Computed values

Formula, Symmetry, Case, Functional, Result
antifluorite Ca2Ge, -, "neutral calcium self-interstitial (Ca_i), Ge-rich case, periodic cell with 48 atoms", DFT (PBEsol), formation enthalpy 1.3 eV
Cu2GeSe3, "Cc, no. 9", "(0 1 0) slab, 11.9 Å thick", PET-MAD-S 1.6 (machine-learned potential), surface energy γ 0.4 J/m2
HfNi3, "R-3m, no. 166", -, r2SCAN+rVV10, cell volume per atom 12 A^3/atom
RuP, Pnma, "(100) surface, 5.5 Å film", DFT (r2SCAN), WF 5.0 eV
HfZrO4, -, "(001)-oriented slab, approximately 8 Å in thickness, {101}-oriented in the parent tetragonal frame, sulfur in place of the outermost oxygen", DFT-LDA, calculated band gap 2.0 eV
LaSO, "Cmce, no. 64", "(1 1 0) slab, 10.9 Å thick", SevenNet-0 (machine-learned potential), surface energy γ 0.7 J/m2
BiSb3SeTe5, "Cm, no. 8", "(0 1 0) slab, 4.3 Å thick", DFT (PBEsol), surface energy γ 0.3 J/m2
Y2HfSiO7, Cm, -, HSE06@PBE, calculated min. direct gap 6.455 eV
Mg4Sn2SiGeN8, "P1, no. 1", -, PET-OMat-S+D3(BJ) (machine-learned potential), cell volume per atom 13 A^3/atom
zinc-blende TaC, -, "(1 1 0) slab, 17.0 Å thick", DFT-LDA, calculated band gap 0.0 eV
Ba2CdAs2, "Cmc2_1, no. 36", "(1 0 0) slab, 9.1 Å thick", PBE+D3, ionization potential (IP) 3.4 eV
CdZn4Te5, "R3m, no. 160", "(11-20) slab, 8.7 Å thick", DFT-LDA, ionization potential (IP) 5.4 eV
B2 CuZn, -, "(1 1 0) slab, 18.8 Å thick", PBEsol+D3(BJ), density of states N(E) averaged over approximately E_F ± 0.2 eV 0.272 states/eV per atom
Zr3Si3N8, R3, "neutral N vacancy (next to 3 Si), 28-atom cell", DFT (r2SCAN), calculated width of the largest electronic gap close to E_F 1.246 eV; calculated E_LUMO − E_HOMO 0.000 eV
cubic RbMgF3, -, "neutral magnesium vacancy (V_Mg), 40-atom simulation cell", PBE0, calculated E_LUMO − E_HOMO 0.000 eV; total magnetic moment per cell 2 μ_B; highest spin magnetic moment among all atomic sites 0.229 μ_B
InGa5Al2P8, "I-4, no. 82", -, DFT (PBE), E_f -0.4 eV/atom